{"formula": "gallium aluminum nitride (Ga₂AlN₃)", "sg": "P3m1", "case": "+2% biaxial strain parallel to (0001)", "xc": "GGA-PBE", "atomic volume [Å³/atom]": 11.8}
{"formula": "BiAsSe₂Te", "case": "isolated sheet", "xc": "GGA-PBE", "remark": "doubtful", "valence band maximum below the vacuum level [eV]": 5.84}